Simulation summary

When Co13Ga6Al7 [R-3] is calculated with DFT-PBE, the volume is 12.2 Å³ per atom.